Computed values

the Rb2HOCl (010) surface (P21/m, #11) (4.4 Å slab) was studied in r2SCAN, where its surface energy equals 0.26 J/m2. Within SevenNet-0 (machine-learned potential), the CaPdZnGa (11-20) surface (R3m, #160) (8.7 Å slab) is found to have a surface energy of 0.77 J/m2. Within LDA, the (11-20) surface of Hf2ZrNbN4 (R-3m) (7.9 Å film) (remark: doubtful: it includes the strain energy of another functional's geometry) is found to have a surface energy of 3.23 J/m2. the TiNbV (110) surface (P4/nmm, #129) (4.5 Å slab) was studied in HSE12s (remark: doubtful: it includes the strain energy of another functional's geometry), where its surface energy equals 2.28 J/m2. The (101) surface of ZrCo2Ni4 (I4/mmm) (11.0 Å film) was studied in EAM (force field), where its surface energy equals 2.10 J/m2. the Sc2SnO2 (100) surface (I4/mmm, #139) (7.1 Å slab) was studied in MACE-MPA-0 (machine-learned potential), where its surface energy equals 0.67 J/m2. Within PET-OMAD-S (machine-learned potential), the NbP2 (110) surface (C2/m, #12) (12.0 Å slab) is found to have a surface energy of 1.63 J/m2. the Ca3AuSn3Ge2 (10-10) surface (P-62m, #189) (19.6 Å slab) was studied in HISS (remark: doubtful: it includes the strain energy of another functional's geometry), where its surface energy equals 0.54 J/m2. Within EAM (force field), the Au6Ag5Cu (001) surface (Immm, #71) (6.1 Å slab) is found to have a surface energy of 1.01 J/m2. Within PET-MAD-S 1.6 (machine-learned potential), the Pd2Bi (10-10) surface (P-62m, #189) (20.0 Å slab) is found to have a surface energy of 0.89 J/m2. the TaMo3C2N2 (11-20) surface (P-6m2, #187) (7.2 Å slab) was studied in PBEsol, where its surface energy equals 3.26 J/m2. Within PET-OMAD-S (machine-learned potential), the Hf3Rh2CuGaAl2 (010) surface (Amm2, #38) (6.2 Å slab) is found to have a surface energy of 2.10 J/m2. the Ga3PAs2 (110) surface (C2221, #20) (10.6 Å slab) was studied in PET-MAD-S 1.6 (machine-learned potential), where its surface energy equals 1.19 J/m2. Within PET-MAD-S 1.6 (machine-learned potential), the ThNCl (100) surface (P4/nmm, #129) (12.1 Å slab) is found to have a surface energy of 0.99 J/m2. Within MACE-MPA-0 (machine-learned potential), the (010) surface of Pb4SnSe2Te3 (Imm2) (9.5 Å film) is found to have a surface energy of 0.18 J/m2. Within MS-PBEl, the In3NAsSb (010) surface (Cm, #8) (8.2 Å slab) (remark: doubtful: it includes the strain energy of another functional's geometry) is found to have a surface energy of 0.34 J/m2. The (001) surface of Hf4NbN4 (I4/m) (9.1 Å film) was studied in r2SCAN, where its surface energy equals 1.75 J/m2. The (010) surface of Mg6SSe5 (C2/m) (17.2 Å film) was studied in GAM, where its surface energy equals 0.54 J/m2. Within HSEsol, the SrIrNiZn (11-20) surface (R3m, #160) (8.4 Å slab) (remark: doubtful: it includes the strain energy of another functional's geometry) is found to have a surface energy of 1.45 J/m2. the KNa2P (110) surface (Fm-3m, #225) (5.1 Å slab) was studied in PBEsol, where its surface energy equals 0.30 J/m2. the Ca3ZrPd4 (110) surface (P4/mmm, #123) (9.6 Å slab) was studied in PBEsol, where its surface energy equals 0.93 J/m2. Within PBEsol, the Co2Pd3Ni4 (110) surface (C2/m, #12) (10.2 Å slab) is found to have a surface energy of 2.42 J/m2. Within r2SCAN, the SrNiGa3 (100) surface (I4mm, #107) (6.4 Å slab) is found to have a surface energy of 1.01 J/m2. The (10-10) surface of NiAs-type CoS (P63/mmc) (5.7 Å film) was studied in r2SCAN, where its surface energy equals 0.62 J/m2. Within r2SCAN, the RhCu4Al5 (101) surface (P4/m, #83) (10.9 Å slab) is found to have a surface energy of 1.63 J/m2. Within LDA, the TiV2Mn (100) surface (Immm, #71) (8.8 Å slab) (remark: doubtful: it includes the strain energy of another functional's geometry) is found to have a surface energy of 3.08 J/m2. The (010) surface of CaMn2Bi2 (P21/m) (4.0 Å film) was studied in r2SCAN (remark: not the ground state; doubtful: it includes the strain energy of another functional's geometry), where its surface energy equals 0.56 J/m2. Within PET-OMat-S (machine-learned potential), the Ba2AgCu (11-20) surface (R3m, #160) (6.9 Å slab) is found to have a surface energy of 0.38 J/m2. Within HISS, the Y2Pt3Cu (10-10) surface (P63/mmc, #194) (9.4 Å slab) (remark: doubtful: it includes the strain energy of another functional's geometry) is found to have a surface energy of 1.71 J/m2. the LaRuPdSi2 (100) surface (I-4m2, #119) (8.2 Å slab) was studied in vdW-DF2 (remark: doubtful: it includes the strain energy of another functional's geometry), where its surface energy equals 1.19 J/m2. the ScPtGe (001) surface (Pnma, #62) (3.7 Å slab) was studied in r2SCAN, where its surface energy equals 1.60 J/m2. Within PET-OMat-S (machine-learned potential), the Ba4CaTe5 (11-20) surface (R-3m, #166) (4.8 Å slab) is found to have a surface energy of 0.38 J/m2.